molybdenum(IV) sulfide [P-6m2] (start: r²SCAN) was studied in derived from G0W0 from r2SCAN, where its computed G0W0 bandgap mismatch relative to a target of 1.7 eV equals 0.03 eV.